{"compound": "otherwise H-covered 4H-SiC(0001)", "system": "reaction BH2* → BH* + H* (decomposition of an adsorbed fragment; the group's H moves to a surface Si atom that is two bonds from its site) at two neighbouring top atoms (Si-BH2 and bare Si), 0.98 nm² cell", "method": "transition-state theory on ωB97M-V//r2SCAN+rVV10 with a CCSD(T) cluster correction", "remark": "r2SCAN+rVV10 missed its lab check on barriers", "log10 of the rate constant of crossing the barrier in s⁻¹ (1100 °C)": 10.0, "log10 of the rate constant of crossing the barrier in s⁻¹ (1350 °C)": 10.4, "log10 of the rate constant of crossing the barrier in s⁻¹ (1600 °C)": 10.7}
{"compound": "Ru3 cluster adsorbed on Si(111) with 1 ML H (H to top Si atom ratio of 1:1)", "system": "most stable isomer identified, with any surface reaction", "method": "PBEsol", "remark": "the same calculation in r2SCAN+rVV10 missed its lab check; it reacts with the surface, and a lower structure may well be missing", "binding energy per atom against isolated adatoms (positive if bound) [eV]": 0.92, "energy per atom relative to the bulk metal [eV]": 1.13, "binding energy per atom against free atoms (positive if bound) [eV]": 6.64}
{"compound": "low-density a-InGaZnO₄ model with ρ = 5.53 g·cm⁻³", "system": "Ga atom (with a share of the trapped electrons; neighbours O at 1.92, 1.92 and 1.96 Å; nearest metal Zn at 2.51 Å; 1.74 Å from the defect) at an O vacancy (charge 0; the missing O was bonded to 1 In, 2 Ga and 1 Zn; nearest metals Zn at 1.5 Å, Ga at 1.7 Å, Ga at 2.3 Å, In at 2.4 Å and Ga at 3.7 Å)", "method": "LAK ΔSCF on r2SCAN geometries", "remark": "not checked against measurements; a learned potential made the glass", "core-level Ga 2p binding-energy shift (relative to its element's mean in the defect-free film) [eV]": -0.24}
{"compound": "atomic F adsorbed on Ru(0001), with a quarter layer of O in hcp hollows (2×2)", "system": "θ = 0.99 nm⁻²", "method": "RPA@PBEsol//r2SCAN+rVV10", "remark": "not checked against measurements", "adsorption energy (negative if bound) [eV]": -3.22}
{"compound": "C", "space_group": "No. 227", "system": "N_C at the (111) CTB, 0 charge state, its own carrier present, heavy-doping regime", "method": "HSE06 on r2SCAN geometries", "remark": "not checked against measurements", "segregation energy (on the site nearest the fault plane, negative if bound) [eV]": -0.059, "segregation energy (on the lowest site near the fault, negative if bound) [eV]": -0.119}
{"compound": "a free-standing (111) film of 5 cation layers cut from monoclinic (P21/c) ZrO2", "system": "with 3 NH3 taken up on each face per 49 Å² cell", "method": "r2SCAN+rVV10", "remark": "not checked against measurements", "surface stress along the cell's 7.33 Å edge (positive if tensile) [N/m]": 2.54, "surface stress perpendicular to the cell's 7.33 Å edge (positive if tensile) [N/m]": 0.22, "magnitude of the shear surface stress along the cell's 7.33 Å edge [N/m]": 0.61}
{"compound": "monoclinic HfO2", "space_group": "P21/c", "system": "Al on Hf's site next to interstitial H, charge +1, spin 1/2, about C1 symmetry, nucleus: Hf with 7 O at 2.03 to 2.20 Å, 2.2 Å from the atom with the most spin", "method": "DD-PBE0 on HSE06 geometries", "remark": "a lower, rearranged state exists; the isotropic part lacks core polarization", "isotropic ¹⁷⁷Hf hyperfine coupling a [MHz]": -15.2, "axial ¹⁷⁷Hf hyperfine coupling b (A∥ = a + 2b) [MHz]": -0.60}
{"compound": "gaseous IrHF3", "system": "name: trifluorohydridoiridium", "method": "B2GP-PLYP-D3(BJ)//ωB97X-D3(BJ)", "remark": "not checked against measurements", "vertical ionization energy [eV]": 10.81, "adiabatic ionization energy [eV]": 10.11, "vertical electron affinity [eV]": 2.45, "adiabatic electron affinity [eV]": 3.76, "anion vertical detachment energy [eV]": 4.47}
{"compound": "amorphous SiO₂ surface bearing 4.1 OH groups per nm²", "system": "reaction aniline → NHPh* + H* (by N-H scission, opening one of the surface's Si-O bonds), in-plane cell area 1.45 nm², pressure of the gas 10 Pa", "method": "transition-state theory on optB88-vdW//r2SCAN+rVV10", "remark": "r2SCAN+rVV10 missed its lab check on sticking probabilities; one patch of a glass that a learned potential made; the slab has a lower form; with estimated vibrations", "log10 of the rate constant of the reaction from the adsorbed state in s⁻¹ (250 °C)": -5.3}
{"compound": "bixbyite In₂O₃", "space_group": "No. 206", "system": "(Zn(In) + Hᵢ) complex, charge 0, C1 symmetry, local vibrational mode: the 3rd highest of 3, a bend or wag of H across its bond to O", "method": "r2SCAN", "share of the mode's kinetic energy (on the defect's H)": 0.96, "share of the mode's kinetic energy (on an O 1.01 Å from the defect's H)": 0.03, "angle of the motion from a ⟨110⟩ direction (for the defect's H) [degrees]": 3}
{"compound": "aqueous cleavage of the Si-Si bond of SiH(OH)-SiH2 in the ring SiH(OH)(SiH2)3 (a cluster model of amorphous silicon) by OH⁻", "system": "associative pathway, 3 additional explicit waters, etchant concentration 1 mol/L", "method": "LC-ωPBE-D3(BJ)/SMD//B3LYP-D4", "remark": "this method missed its lab check; the change with temperature is unreliable", "log10 of the Eyring rate per bond in s⁻¹ (80 °C, 1 mol/L of etchant)": 5.0}
{"compound": "bare CoSi₂(111) with the surface stacking sequence Si/Co/Si", "system": "reaction H2 → H* + H*, lateral cell area: 1.10 nm²", "method": "rev-vdW-DF2//r2SCAN+rVV10", "remark": "not checked against measurements", "reaction energy (from the separated reactants to the adsorbed products) [eV]": -0.55}
{"compound": "gas-phase dissociative ionization e⁻ + RhCp(CNMe) → Rh(CNMe)⁺ + Cp + 2 e⁻", "system": "CNMe: methyl isocyanide", "method": "ωB97M-V//ωB97X-D3(BJ)", "remark": "not checked against measurements; a ground state's spin is unsure", "thermochemical threshold energy at 0 K [eV]": 9.27}
{"compound": "gaseous SrF", "system": "name: strontium monofluoride", "method": "ωB97M-V//ωB97X-D3(BJ)", "Sr 5s share of the orbital emptied by vertical ionization [%]": 87, "share of the orbital emptied by vertical ionization that lies outside the free atoms' occupied shells [%]": 12, "root-mean-square radius of the orbital emptied by vertical ionization [Å]": 2.4}
{"compound": "the gas-phase dissociative ionization e⁻ + Ir(NMe2)2 → Ir(NMe2)⁺ + NMe2 + 2 e⁻", "method": "B2GP-PLYP-D3(BJ)//ωB97X-D3(BJ)", "remark": "not checked against measurements; a ground state's spin is unsure", "thermochemical threshold energy at 0 K [eV]": 10.69}
{"compound": "PHBr⁻ formation by electron attachment to gas-phase PHBr₂ with loss of a neutral bromine atom", "method": "PBE0-D3(BJ)//ωB97X-D3(BJ)", "remark": "not checked against measurements", "thermochemical threshold energy at 0 K [eV]": 1.23}
{"compound": "bare AlN(10-10)", "system": "surface Al atom (bonded to 3 N, and to N of the adsorbate; 0.1 Å below the adsorbate-free surface's top heavy atom) beside intact adsorbed NF3, coverage 1.08 per nm²", "method": "r2SCAN on r2SCAN+rVV10 geometries", "remark": "at best metastable, as a reacted form is lower", "Bader charge of Al (ground state) [e]": 2.38, "Bader charge of Al (with the core hole, counting its charge) [e]": 2.62}
{"compound": "added oxygen atom in amorphous Ta₇₅Si₂₅", "system": "mean value for the set of cells", "method": "r2SCAN on a learned potential's geometries", "remark": "a learned potential made the glass; too high, as those sites weren't relaxed in DFT", "median energy of its other sites above the most stable [eV]": 1.82}
{"compound": "gas-phase reaction cyclo[CH(SiI3)CHCHCHCH] → Cp + SiI3", "method": "rev-vdW-DF2//PBE0-D3(BJ)", "remark": "not checked against measurements", "reaction enthalpy at 298 K [kJ/mol]": 251.5}
{"compound": "Te:HfO₂ in the non-polar Pbcn phase, 3.12% Te on cation sites", "system": "zero stress, one Hf₃₁TeO₆₄ special quasirandom structure (SQS)", "method": "r2SCAN+rVV10", "volume per cation site [Å³]": 36.57}
{"compound": "P-substituted tetragonal WSi₂(112) (Si-terminated, one Si → P, site depth 2.5 Å)", "method": "BEEF-vdW on rescaled rev-vdW-DF2 geometries", "remark": "the same calculation in rev-vdW-DF2 missed its lab check on pure metals", "substitution energy (P taken from gaseous PH3 minus 3/2 H2, Si returned to solid Si) [eV]": -0.10, "segregation energy (from the like site 4.4 Å deep, negative if this site is favored) [eV]": -0.02}
{"compound": "TaAs", "space_group": "I41md", "system": "free-standing 1.8 nm thick (112) film, 16 atomic layers, unlike faces with the top one Ta-terminated", "method": "PBEsol on rescaled r2SCAN geometries", "remark": "not checked against measurements", "excess energy over the bulk crystal (0 K) [eV/atom]": 0.255, "excess energy per nominal surface area (0 K) [J/m²]": 2.14}
{"compound": "gas-phase dissociative electron attachment e⁻ + InH(NEt2) → In(NEt2) + H⁻", "method": "r2SCAN-D4//ωB97X-D3(BJ)", "remark": "not checked against measurements", "thermochemical threshold energy at 0 K [eV]": 0.45}
{"compound": "boron-doped AlN, hexagonal BN-like polymorph with planarity enforced, 4.17% cation-site doping", "system": "on a wurtzite-phase (0001) template at 0% epitaxial strain, single quasirandom Al₄₆B₂N₄₈ supercell", "method": "r2SCAN", "remark": "not checked against measurements", "energy relative to the wurtzite film [meV per formula unit]": 428.8}
{"compound": "alpha-AlF₃", "space_group": "No. 167", "system": "point defect Ruᵢ", "method": "r2SCAN", "distance from the Ru atom to its nearest neighbour, F (charge +2) [Å]": 2.04, "distance from the Ru atom to its nearest neighbour, F (charge +1) [Å]": 2.22, "distance from the Ru atom to its nearest neighbour, F (charge 0) [Å]": 2.04, "distance from the Ru atom to its nearest neighbour, F (charge -1) [Å]": 2.09, "distance from the Ru atom to its nearest neighbour, F (charge -2) [Å]": 2.07}
{"compound": "wz-AlN with a cation-site Ga concentration of 66.7%", "system": "zero stress, one Ga₃₂Al₁₆N₄₈ special quasirandom structure (SQS)", "method": "r2SCAN+rVV10", "mean Bader charge of Ga [e]": 1.66, "mean Bader charge of Al [e]": 2.50, "mean Bader charge of N [e]": -1.94}
{"compound": "O vacancy close to the interface between Al₂O₃ and 4H-SiC(0001)", "system": "4.3 Å into amorphous Al₂O₃ from interface 2 (C face, (0001̄), of 4H-SiC), site bonded to 3 Al", "method": "r2SCAN", "remark": "one site in one model; a metastable level in HSE06; the same calculation in HSE06 missed its lab check", "transition level above valence band of 4H-SiC (+1/0) [eV]": 1.14}
{"compound": "bare W(110)", "system": "Si atom (in ClSi; bonded to Cl, and to 3 W of the surface) of the adsorbed product of the step SiH2Cl2 → SiH2Cl* + Cl*, coverage 0.88 per nm²", "method": "PBEsol ΔSCF on r2SCAN+rVV10 geometries", "remark": "not checked against measurements; the product may have lower forms", "core-level Si 2p3/2 binding-energy shift (relative to Si bonded to 2 H and 2 Cl in gaseous SiH2Cl2, after adding the adsorbate-free surface's work function) [eV]": -3.34}
{"compound": "gas-phase reaction ZrCl4(CO) → ZrCl4 + CO", "method": "ωB97M-V//PBE0-D3(BJ)", "remark": "not checked against measurements", "bond dissociation enthalpy at 298 K [kJ/mol]": 21.3, "Gibbs energy of reaction at 298 K and 1 bar [kJ/mol]": -17, "Gibbs energy of reaction at 500 K and 1 bar [kJ/mol]": -45, "Gibbs energy of reaction at 700 K and 1 bar [kJ/mol]": -71}
{"compound": "amorphous InZnO_x (In/Zn = 1/1)", "system": "In atom (bonded to 5 O; 2.74 Å from the defect) at an O vacancy holding two H (charge 0; as two H on metals; the missing O was bonded to 3 In and 1 Zn; nearest metals Zn at 1.9 Å, In at 2.1 Å, In at 2.2 Å, In at 2.7 Å and Zn at 3.2 Å)", "method": "r2SCAN", "remark": "not checked against measurements; a learned potential made the glass; with the core hole its sign may differ", "initial-state In 1s binding-energy shift (relative to its element's mean in the defect-free film) [eV]": 0.58, "initial-state In 1s binding-energy shift (relative to the same atom without the defect) [eV]": 0.20}
{"compound": "β-Si3N4(0001) with 6.0 Cl and 6.0 NH per nm²", "system": "reaction Cl* + aniline → NHPh* + HCl, 1.50 nm² cell, gas at 10 Pa", "method": "transition-state theory on r2SCAN+rVV10", "remark": "this method missed its lab check on sticking probabilities", "log10 of the net rate per site in s⁻¹, ignoring competing reactions (150 °C)": -18.9, "log10 of the net rate per site in s⁻¹, ignoring competing reactions (250 °C)": -15.6, "log10 of the net rate per site in s⁻¹, ignoring competing reactions (350 °C)": -13.3, "log10 of the net rate per site in s⁻¹, ignoring competing reactions (450 °C)": -11.7}
{"compound": "amorphous TiO₂ surface bearing 4.1 OH groups per nm²", "system": "reaction [C6H6N]* + MoCl5 → Cl* + [C6H6N]MoCl4 at a full inhibitor layer of aniline (bound by aniline + OH* → C6H6N* + H2O; 2.7 per nm²), less one molecule per cell,, lateral cell area: 1.46 nm²", "method": "optB88-vdW//r2SCAN+rVV10", "remark": "not checked against measurements; from a constrained structure, not a true saddle; one patch of a glass that a learned potential made; the products lie above the transition state", "transition-state energy (relative to the separated reactants) [eV]": -1.73}